Simulation summary

According to r²SCAN, ordered Sr0.75Ca0.25O3 (space group C2) has an electron effective mass of 1.40 m_e. At the GGA-PBEsol level, BaAgPTe4 (space group I-4) shows an electron effective mass of 0.86 m_e. According to r²SCAN, α-sodium monouranate (+1.5% shear strain between [010] and [100]) (remark: doubtful) has an electron effective mass of 9.25 m_e. At the GGA-PBEsol level, BaFeSbO6 (space group P312) shows an electron effective mass of 1.01 m_e. According to GGA-PBEsol, Sc2GeO5 (space group C2/c) (+2% uniaxial strain along [010], other dimensions held) has an electron effective mass of 0.77 m_e. According to r2SCAN+D3(BJ), C18H12Br4 (space group P-1) (+2.4% biaxial strain in the (001) plane) (remark: doubtful) has an electron effective mass of 0.78 m_e. At the r²SCAN level, Na2SeS (space group P63mc) shows an electron effective mass of 0.42 m_e. At the BLYP level, potassium cyanide (space group R3m) shows an electron effective mass of 0.95 m_e. At the r2SCAN+rVV10 level, Cd3Zn3SeTe5 (space group P3m1) shows an electron effective mass of 0.12 m_e. According to HSEsol, AgAlGeSe4 (space group I-4) (remark: doubtful) has an electron effective mass of 0.21 m_e. According to SOGGA, Ca2Lu2O5 (space group P4/mmm) has an electron effective mass of 0.37 m_e. At the SOGGA11 level, ordered Mo0.75W0.25O3 (space group Cm) (+1% biaxial strain in the (001) plane) (remark: doubtful) shows an electron effective mass of 1.08 m_e. According to GGA-PBEsol, ordered Mg0.5Zn0.5S0.75Se0.25 (space group R3m) has an electron effective mass of 0.19 m_e. At the GGA-PBEsol level, Al3Sc2In2N7 (space group I4/mmm) shows an electron effective mass of 0.28 m_e. At the r²SCAN level, chromium(II) diphosphate (space group P21/c) (remark: doubtful) shows an electron effective mass of 2.44 m_e. According to r2SCAN+D3(BJ), C8H18N2S4 (space group C2/m) has an electron effective mass of 1.55 m_e.